Computed values

## m-HfO2, C-for-O substitution paired with a Ti-for-Hf substitution, charge +1, spin 1/2, on the O site with 3 Hf at a mean 2.08 Å, about C1 symmetry, nucleus: Hf with 7 O at 2.02 to 2.34 Å, 3.12 Å from the atom with the most spin
DD-PBE0 on HSE06 geometries results
remark: this charge is never the stable one
net spin on the atom (in its Voronoi cell): 0.015 electrons

## 4H-SiC, P-for-Si substitution paired with F at an interstitial site, 4H polytype, charge +1, spin 1/2, on the quasi-cubic site of Si, about C1 symmetry, nucleus: Si with 4 C at 1.87 to 1.89 Å, 4.39 Å from the atom with the most spin
HSE06 results
remark: this charge is never the stable one
net spin on the atom (in its Voronoi cell): 0.014 electrons
net s spin on the atom (in its PAW sphere): 0.002 electrons
net p spin on the atom (in its PAW sphere): 0.007 electrons
net d spin on the atom (in its PAW sphere): 0.002 electrons